compound & system & method & remark & energy of molecular adsorption, with negative values meaning bound [eV] \\
\hline
OH-terminated amorphous SiO$_{2}$ (4.1 OH nm⁻²) & bis(ethylbenzene)molybdenum adsorbed on a full inhibitor layer of trimethoxy(propyl)silane (bound by Si(nPr)(OMe)3 + H* → SiC5H13O2* + CH4O; 2.8 per nm²), less one molecule per cell,, 1.45 nm² cell & r2SCAN+rVV10 & not checked against measurements; one patch of a glass that a learned potential made; the slab has a lower form & -0.91 \\